crystal; symmetry; system; functional; work function Φ [eV]
Ga2Sn2Bi; P4/mbm; (100) surface, 12.8 Å film; GGA-PBEsol; 4.02
In2CoNiSb2; R3m; (11-20) face, film thickness 4.3 Å; HSE; 4.34
La2RuIr3; P6_3/mmc; (10-10) face, film thickness 14.1 Å; optPBE-vdW; 3.03
Mg3Pt7; C2/m; (100) face, film thickness 13.9 Å; HSE; 4.18